Within r²SCAN, ErPtSn (P-62m) is found to have a density of states at the Fermi level of 0.29 per eV per atom.

FeRh4IrPt2 (P2/m) was studied in r²SCAN, where its heat of formation equals -0.08 eV atom⁻¹.

As8Mg3Si6 (P4_332) was studied in r²SCAN, where its VB1–VB2 splitting equals 0.00 eV.

Cs2I6LiV (C2/m) was studied in r²SCAN+U+rVV10, where its cell volume per atom equals 38.5 Å3/atom.

Within r²SCAN+U, perovskite CeLuO3 is found to have an E_above_hull of 11 meV/atom and a ρ of 8.35 g/cm³.

HfRhIrAl (I-4m2) was studied in r²SCAN, where its stiffness coefficient c11 equals 314 GPa, its stiffness coefficient c12 equals 177 GPa, its stiffness coefficient c13 equals 169 GPa, its stiffness coefficient c33 equals 331 GPa, its stiffness coefficient c44 equals 109 GPa and its stiffness coefficient c66 equals 154 GPa.

LaNp2S6Tl3 (C2/m) was studied in r²SCAN+rVV10, where its average Bader charge of Tl equals 0.59 e, its average Bader charge of La equals 1.88 e, its average Bader charge of Np equals 1.88 e and its average Bader charge of S equals -1.23 e.

Au5ZnIn (Cmcm) was studied in r²SCAN, where its D(E_F) with spin-orbit interaction equals 0.26 per eV per atom.

Within r²SCAN+rVV10, Bi2CdSn (Fm-3m) is found to have a reflectance at 450 nm of 82 %, a reflectance at 550 nm of 76 %, a reflectance at 633 nm of 70 % and a reflectance at 650 nm of 67 %.

P4Rb7Zr (Pmn2_1) was studied in r²SCAN+rVV10, where its cell volume per atom equals 34.4 Å3/atom.

STe2Y (Cmcm) was studied in r²SCAN+rVV10, where its density of states at the Fermi level equals 0.15 per eV per atom.

AsP2Sc4 (Cmcm) was studied in r²SCAN, where its 3p orbital population per P atom (occupied states) equals 4.1 and its E_F-referenced center of mass of the occupied P 3p partial DOS equals -3.43 eV.